Hf_Zn-doped Zn2SnO4 (P4122) at 6.25% site fraction, 1.5×10²¹ Hf/cm³ (periodic supercell, dopant charge state q = 0, site next to 6 O, undoped r2SCAN cell parameters, site point group 2, SOC not included) was studied in HSE06 on r2SCAN geometries (remark: not checked against measurements), where its theoretical intrinsic band gap of the host material equals 3.226 eV.

Within rev-vdW-DF2, the elementary step CF2O* + * → CFO* + F* on Pt(111) is found to have a dTS(C-F), breaking bond of 1.71 Å, a rigid-slab imaginary frequency at the first-order saddle point, given as a positive number of 231 cm⁻¹, a total net Bader charge of the adsorbed species in the TS geometry of -0.61 e and a ZPVE correction to the forward barrier height of -0.05 eV.

Within r2SCAN+rVV10//rev-vdW-DF2, RuCl2(CO)3(ads) → RuCl(CO)3(ads) + Cl(ads) on RuAl(100) (Al termination, Al precoverage 14.9 nm⁻²) (A = 1.07 nm²) (remark: the same calculation in rev-vdW-DF2 missed its lab check on clean surfaces' barriers; it may split as it lands; the layer is metastable; a lower path, on which other bonds change too, may exist) is found to have an activation energy from the adsorbed reactant of 1.02 eV.

The O-O pair (ON–ON) in h-boron nitride (at the measured lattice, charge +1, spin 1/2, about Cs symmetry, nucleus: B with 1 N at 1.46 Å and 2 O at 1.56 Å, with the most spin) was studied in HSE06 (remark: in a test radical the isotropic part was over 25% off the all-electron value), where its smallest-magnitude ¹¹B A-tensor principal component equals 487 MHz, its middle ¹¹B hyperfine tensor eigenvalue (ordered by magnitude) equals 488 MHz, its largest-magnitude principal value of the ¹¹B hyperfine tensor equals 604 MHz and its core-polarization contribution to the ¹¹B isotropic hyperfine coupling constant equals -39.3 MHz.

the short-circuited Au(111)/Pca2_1-Hf0.5Zr0.5O2(001)/Au(111) heterostructure (8 cation planes thick, ordered alloy, fcc Au strained to fit the film, abrupt single-domain model, polarization counted from cubic fluorite, polarized from bottom to top, with one O moved from the film's outermost layer into the electrode at the top interface, one per 79 Å², neutral cell) was studied in LDA on r2SCAN+rVV10 geometries (remark: the same calculation in r2SCAN+rVV10 missed its lab check; an electrode reconstructed; the defect may be spread over several sites), where its O transfer energy from the film into the electrode equals 3.54 eV.

the sublimation 2 Dy(C5H5)2Cl(s) → Dy2C20Cl2H20(g) (chain structure, space group P212121, 4 formula units per primitive cell) was studied in PBE0-D4//rev-vdW-DF2 (remark: the same calculation in rev-vdW-DF2 missed its lab check on differences between like compounds), where its vibrationless sublimation energy Δ_subE at 0 K equals 134.5 kJ mol⁻¹ and its enthalpy of sublimation at 298 K equals 128.3 kJ mol⁻¹.

Ba-doped monoclinic Hf0.5Zr0.5O2 (P21/c) with Ba on 3.12% of cation sites and charge-compensating vacancies on 1.56% of O sites (εxx = εyy = +2% referred to the polar phase's (001) plane, this phase's own lowest-energy orientation, one SQS realization, Zr16Hf15BaO63) was studied in r2SCAN+rVV10 (remark: not checked against measurements), where its energy relative to the polar orthorhombic Pca2_1 film equals -47.8 meV per formula unit.

Ti substituting for Hf at the cation-centred (111) coherent twin boundary in hafnium mononitride (HfN) in Fm-3m, cubic was studied in r2SCAN, where its Bader charge of Ti at the site nearest the fault plane equals 1.44 e, its distance between titanium and its closest atom, for Ti on the site nearest the fault plane equals 2.303 Å, its Bader charge on Ti in the bulk-like region far from the fault equals 1.62 e, its distance between Ti and its closest neighboring atom, far from the fault equals 2.252 Å and its relaxation volume at a bulk-like site far from the fault plane equals -3.3 Å3.

Within r2SCAN, an O atom (bonded to 1 Ga and 3 Zn; 2.92 Å from the defect) at an O vacancy (charge +2; the missing O was bonded to 1 Ga and 3 Zn; nearest metals Zn at 1.8 Å, Zn at 2.1 Å, Zn at 2.3 Å, Ga at 2.5 Å and Zn at 3.2 Å) in amorphous Ga-Zn oxide (Ga:Zn = 1:5) (remark: such values missed their lab check; a learned potential made the glass) is found to have a nuclear quadrupole coupling constant C_Q of ¹⁷O of -3.38 MHz and a ηQ of 0.34.

Within ωB97M-V/SMD//B3LYP-D4, the Si-O bond-breaking step in wet etching of low-k SiCOH (modeled by the Si(CH3)(OH)2-OSiH3 cluster) by aqueous HF2⁻ (no extra explicit H2O, [etchant] = 1 M, associative mechanism) (remark: this method missed its lab check; with so few waters the barrier may be far off) is found to have a free energy of activation ΔG_act (25 °C, max. rise from reactants or any prior minimum) of 42.8 kJ mol⁻¹, a log10 of the reaction rate per bond in 1/s from the Eyring equation at 25 °C with 1 M etchant of 5.3 and a log10 of the dilute-limit bimolecular TST rate constant per bond in M⁻¹ s⁻¹ at 25 °C of 6.3.

Within HSE06-D3(BJ)//r2SCAN+rVV10, the etch step (*O)2SiF2 + HF(g) + H2O(g) → (*O)SiF3 + *OH + H2O(g) (HF breaking the Si-O back bond, with H2O as the proton's relay; once the site has reacted with 1 HF) on α-quartz SiO2(10-10) with 7.6 vicinal silanols per nm² (in-plane cell area of 1.31 nm²) is found to have a theoretical E_gap (thin slab, incl. surface states, before reaction) of 7.31 eV, a HOMO level of the slab before the etch step (E_vac = 0) of -9.23 eV, a position of the slab's lowest empty level prior to reaction, with the vacuum level set to zero of -1.92 eV, a theoretical electronic gap of the thin product slab (surface states included, no gas-phase products present) of 7.14 eV, a highest occupied orbital energy ε_HOMO of the slab relative to E_vac (post-step, any volatile product removed) of -9.37 eV and a lowest unoccupied orbital energy ε_LUMO of the slab relative to E_vac (post-step, any volatile product removed) of -2.23 eV.

Within harmonic transition-state theory on optB88-vdW//rev-vdW-DF2, the reaction HCl* → Cl* + H* on Al-terminated γ-TiAl(110) precovered with 11.0 Cl per nm² (A = 1.37 nm²) (remark: the same calculation in rev-vdW-DF2 missed its lab check on clean surfaces' barriers; the surface itself rearranges; the layer rearranges into a lower form than its reference; the layer has a lower arrangement that the search missed; counts from the reactant's rearranged layer; the top may be too high, as its layer is in a higher form than the reactant's; may include a further rebuilding of the surface; the layer is metastable) is found to have a log10 of the forward rate coefficient in s⁻¹ at 200 °C of -13.6, a log10 of the forward rate coefficient in s⁻¹ at 300 °C of -9.3 and a log10 of the forward rate coefficient in s⁻¹ at 400 °C of -6.2.